DFT results

At the r²SCAN+rVV10 level, the etch step Cl(g) → Cl (on its neighbour Si), with none of the surface's bonds parted (the first reaction of Cl• near the Si-Si back bond of (*Si)2SiF2; once the site has reacted with 1 F2) on Si(100)-(2×1), with one F on each dimer atom (1.18 nm² cell) (remark: the path was followed in a higher electronic state) shows an equilibrium length of the newly formed Si-Cl bond in the optimized product structure of 2.26 Å.